Crystal & Symmetry & System & Method & Remark & Result \\
\hline
the gas-phase dissociative ionization e⁻ + ZnCl(StBu) → ZnCl + StBu⁺ (rearranged) + 2 e⁻ & - & - & PBE0-D3(BJ)//ωB97X-D3(BJ) & not checked against measurements & Eth (thermochemical, 0 K) 9.62 eV \\
ZrGa & I4_1/amd, no. 141 & r2SCAN structure & LAK + Boltzmann transport with a constant mean free path & the same calculation in r2SCAN missed its lab check; the mean Hall coefficient's sign depends on the scattering that is assumed; so anisotropic that a polycrystal's value can lie far from the mean & ordinary Hall coefficient R0 at 295 K in a weak field parallel to a (negative for electron-like carriers) -0.067 ×10⁻¹⁰ m³/C; ordinary weak-field Hall coefficient at 295 K with the field along the c axis (negative for electron-like carriers) 0.098 ×10⁻¹⁰ m³/C; ordinary Hall effect (OHE) coefficient averaged over orientations at 295 K (weak field, negative for electrons) -0.012 ×10⁻¹⁰ m³/C \\
iridium oxide & P4_2/mnm, no. 136 & one F atom captured by the O monovacancy & PBEsol on rescaled r2SCAN geometries & not checked against measurements & log₁₀(N_vac/N_host) for a trapped F fraction of 0.5 at T = 100 °C -64.7; log₁₀(N_vac/N_host) for a trapped F fraction of 0.5 at T = 400 °C -35.9; log₁₀(N_vac/N_host) for a trapped F fraction of 0.5 at T = 800 °C -22.5 \\
W substituting for Hf at the 180° domain wall on (100) in ferroelectric orthorhombic (Pca2_1) Hf0.5Zr0.5O2 & - & with the tetragonal pattern reversed and the polar layers in register, cations ordered in planes that alternate along c, charge +2, defect at (0, 0, 0) of the non-polar parent's cell, one defect per 51 Å² of wall, wall moving with oxygen crossing the cation plane & HSE06 on r2SCAN+rVV10 geometries & not checked against measurements & domain-wall motion barrier without the defect, for the same wall area 0.106 eV \\
amorphous GaZnO_x (Ga/Zn = 1/1) & - & Ga atom (bonded to 4 O; 2.98 Å from the defect) at an O vacancy (charge +2; the missing O was bonded to 1 Ga and 3 Zn; nearest metals Ga at 2.1 Å, Zn at 2.2 Å, Zn at 2.2 Å, Zn at 2.2 Å and Ga at 3.0 Å) & HSE06 on r2SCAN geometries & such values missed their lab check; a learned potential made the glass; includes a lasting rearrangement of the glass & nuclear quadrupole coupling constant C_Q of ⁷¹Ga 12.4 MHz \\
gaseous tBuCHO & - & name: 2,2-dimethylpropanal & ωB97M-V without VV10//ωB97X-D3(BJ) & - & total dipole moment 2.82 D; rotationally averaged electronic polarisability in the static limit 9.87 Å3 \\
cation–anion codoped Pca2₁ HfO2 (Ta on 6.25% of cation sites, N on 3.12% of anion sites) & - & stress-free, one quasi-random Hf30Ta2O62N2 cell, lowest unconstrained path found for polarization reversal in 32 formula units & DFT-LDA & not checked against measurements & polarization switching barrier 59.7 meV per formula unit \\
polar orthorhombic (Pca21) ZrO2 with La on 6.25% of the cation sites and compensating vacancies on 1.56% of the O sites & - & (001) film at 0% biaxial strain, one quasi-random Zr30La2O63 cell, single domain, axis 1 the long one and 3 along the polarization as counted from fluorite & DFT (PBEsol) & not checked against measurements & stiffness matrix element C44 77 GPa; stiffness matrix element C55 72 GPa; stiffness matrix element C66 102 GPa \\
Si–Si bond oxidation by H2O2 in water at a SiH(OH)-Si edge site of the H-capped Si10 cage cluster modeling Si(100) & - & 3 further explicit waters, etchant at 1 mol/L, multistep oxidation & ωB97M-V/SMD//B3LYP-D4 & this method missed its lab check & free energy of activation ΔG_act (25 °C, max. rise from reactants or any prior minimum) 84.6 kJ/mol; log10 of the Eyring rate constant per bond (s⁻¹) at 25 °C and 1 M etchant -2.0; log10 of the bimolecular Eyring rate constant per bond (L mol⁻¹ s⁻¹, 25 °C, dilute limit) -2.0 \\
gas-phase reaction Ru(EtCp)2 + H2O → Ru(EtCp)(OH) + EtCpH & - & - & CCSD(T)//PBE0-D3(BJ) & not checked against measurements & enthalpy change of the reaction at 298 K 283.3 kJ/mol \\
short-circuited W(110)/Pca2_1-Hf0.5Zr0.5O2(001)/W(110) heterostructure & - & 8 cation planes thick, ordered alloy, bcc W strained to fit the film, abrupt single-domain model, polarization counted from cubic fluorite, with Al in place of all the outermost cations and 1/2 O removed for each outermost cation at its top interface, polarized toward the top interface & LDA on r2SCAN+rVV10 geometries & not checked against measurements & change in conduction band offset at the top electrode relative to the stoichiometric interface -0.38 eV \\
1T-TiS2 monolayer, free-standing, with adjacent upper-face and lower-face S vacancies at minimum separation and one Rh atom & - & - & rev-vdW-DF2 on r2SCAN+rVV10 geometries & not checked against measurements; the empty opening is metastable; a trap on the path costs more to leave; assumes that the spin changes freely & energy barrier for passing through the monolayer from the landing site 0.51 eV \\
non-crystalline SiCN hydrogenated to 39 at.% H (cell formula Si36N22C28H54) & - & one H2O molecule, at one cell's bottleneck, centred 1.94 Å from the nearest atom of the undisturbed glass, closest contact H to H 1.90 Å, at the transition state & r2SCAN+rVV10 & the glass is a bond-switching model; for the intact gas, which may also react with the glass & highest harmonic vibrational wavenumber of the guest in the rigid glass 3840 1/cm; rigid-host harmonic frequency ω of guest mode 2 (in descending order of frequency) 3720 1/cm; 3rd highest harmonic frequency of the guest (host atoms fixed) 1580 1/cm; 4th highest harmonic frequency from the guest-only partial Hessian 400 1/cm; 5th highest harmonic frequency from the guest-only partial Hessian 340 1/cm; 6th highest harmonic frequency from the guest-only partial Hessian 310 1/cm \\
amorphous WO3, OH coverage 4.1 nm⁻² (native WOx model) & - & reaction Ru(tmm)(CO)3 → C7H5O3Ru* + H* (by C-H scission; Ru(tmm)(CO)3 = tricarbonyl(trimethylenemethane)ruthenium), 1.46 nm² cell & ωB97M-V//r2SCAN+rVV10 & not checked against measurements; one patch of a glass that a learned potential made & energy of the adsorbed products relative to the separated reactants 0.68 eV \\
cubic indium arsenide & F-43m, no. 216 & chlorine substituting for arsenic, charge +2 & DFT (PBEsol) & - & Cl–In interatomic distance (4 closest In neighbours) 2.91 Å \\
gas-phase dissociative ionization e⁻ + CuMe → Cu⁺ + CH3 + 2 e⁻ & - & - & PBE0-D3(BJ)//ωB97X-D3(BJ) & not checked against measurements & Eth (thermochemical, 0 K) 10.29 eV \\
short-circuited metal-insulator-metal stack (metal: Ni(111), insulator: wurtzite GaN(0001)) & - & 8 cation planes thick, fcc Ni strained to fit the film, abrupt single-domain model & RPBE on r2SCAN+rVV10 geometries & the same calculation in r2SCAN+rVV10 missed its lab check; includes any change in the interface's bonding & ΔΦB for electrons (P away from electrode − P toward electrode) -0.51 eV \\
an isolated pair of neutral Be and Ta atoms & - & lowest electronic state found, relative to the separate atoms & scalar-relativistic PBE0 & not checked against measurements; lacks spin-orbit coupling, which matters here & interatomic potential at 0.7 Å 157.3 eV; interatomic potential at 0.8 Å 95.63 eV; interatomic potential at 0.9 Å 58.49 eV; interatomic potential at 1 Å 36.06 eV; interatomic potential at 1.1 Å 22.63 eV; interatomic potential at 1.2 Å 14.63 eV \\
bare W(110) surface & - & reaction MoOF4 → MoF4* + O* at a full inhibitor layer of aniline (bound by aniline → C6H6N* + ½ H2; 2.0 per nm²), 1.48 nm² cell & r2SCAN+rVV10 & not checked against measurements & ΔETS (vs. separated reactants) -4.55 eV; change in transition-state energy due to the inhibitor (inhibited − uninhibited, most favorable site on each) -0.28 eV; energy of the adsorbed products relative to the separated reactants -5.21 eV \\
Σ89 (850)[001] symmetric tilt grain boundary in fcc Rh & - & - & r2SCAN + Landauer transport & this method missed its lab check; may not be converged & resistance–area product (RA) 0.313 fΩ m²; average reflection probability R 42.3 %; ballistic Landauer conductance per unit area 1.351 ×10¹⁵ S/m² \\
monoclinic hafnium oxide & - & iron substituting for hafnium, charge -1, spin 5/2, about C1 symmetry, nucleus: O with 1 Fe at 1.97 Å and 2 Hf at 2.05 to 2.11 Å, 1.97 Å from the atom with the most spin & r2SCAN on HSE06 geometries & in a test radical the isotropic part was over 25% off the all-electron value & isotropic hyperfine parameter a for ¹⁷O -15.5 MHz; ¹⁷O axial hyperfine parameter b with A∥ = a + 2b -2.48 MHz \\
the reaction Al(CH2CHCH2)I2* → AlI2* + CH2CHCH2* on Al/Ir-terminated IrAl(110) & - & - & r2SCAN+rVV10//rev-vdW-DF2 & this method puts whole depositions too far uphill & surface reaction energy ΔE, each adsorbate in its own cell 0.02 eV \\
beta-gallium oxide & C2/m, no. 12 & oxygen self-interstitial, charge +1, spin 1/2, about C1 symmetry, nucleus: O with 3 Ga at 1.84 to 1.94 Å, 2.54 Å from the atom with the most spin & DD-PBE0 on HSE06 geometries & - & isotropic hyperfine parameter a for ¹⁷O -8.55 MHz; ¹⁷O axial hyperfine parameter b with A∥ = a + 2b -4.93 MHz; ¹⁷O quadrupolar coupling constant CQ 5.73 MHz; spin-up minus spin-down electron count in the atom's Voronoi cell 0.025 electrons \\
gaseous Fe(PF3)4 & - & - & r2SCAN-D4//PBE0-D3(BJ) & - & E(BS singlet) − E(triplet) 38.0 kJ/mol \\